Calculated properties

Formula & Symmetry & Theory & Elastic constant C13 [GPa] & Elastic constant C33 [GPa] & Elastic constant C44 [GPa] & Poisson's ratio (Hill average) \\
\hline
MoSeTe & P-6m2 & PBE+D3(BJ) & 15.02 & 69.36 & 27.06 & 0.190 \\